Computed values

We ran r2SCAN on a Si-site vacancy paired with interstitial O in beta-silicon nitride (remark: v_Si–O_i(-4) may not be converged; v_Si–O_i can rearrange into a lower defect) and found that its E(3−/4−) - E_VBM is 2.84 eV.

When an Ag-site vacancy in SnHgAg2Te3S in Cm is calculated with HSE06, the E(0/−) - E_VBM is 0.03 eV and the E_CBM - E(0/−) is 0.52 eV.